DFT results

## [Fe(C$_4$H$_{14}$N$_3$)(OH)(H$_2$O)$_3$]3+ in water, octahedral, sextet, ligand bound by 2 amine N, protonated at amine N; ligand, in any protonation state: diethylenetriamine
B3LYP-D4/C-PCM with no outer waters results
O-H bond length of the most positive H: 0.972 Å
zero-point energy: 764.7 kJ/mol
coordination number of Fe: 6

## aqueous [Pd(C3H4N2)2(H2O)2]²⁺, square planar, singlet, ligand bound by 2 ring N, protonated at ring N ×2; ligand, in any protonation state: pyrazole
B3LYP-D4/C-PCM with no outer waters results
O-H bond length of the most positive H: 0.975 Å
zero-point energy: 521.8 kJ/mol
coordination number of Pd: 4

## uncharged aqueous species [Pt(C$_3$H$_4$N$_2$)(OH)$_4$(H$_2$O)], octahedral, singlet, ligand bound by 1 ring N, protonated at ring N; ligand, in any protonation state: imidazole
B3LYP-D4/C-PCM with no outer waters results
O-H bond length of the most positive H: 0.976 Å
zero-point energy: 401.3 kJ/mol
coordination number of Pt: 6

## [Hf(C$_3$H$_2$O$_4$)(OH)(H$_2$O)$_5$]+ in aqueous media, square antiprismatic, singlet, ligand bound by 2 carboxyl O; ligand, in any protonation state: malonate
B3LYP-D4/C-PCM with no outer waters results
O-H bond length of the most positive H: 0.972 Å
zero-point energy: 501.5 kJ/mol
coordination number of Hf: 8

## [CrI(H$_2$O)$_5$]²⁺(aq), octahedral, spin multiplicity 4
B3LYP-D4/C-PCM with no outer waters results
O-H bond length of the most positive H: 0.975 Å
zero-point energy: 335.8 kJ/mol
coordination number of Cr: 6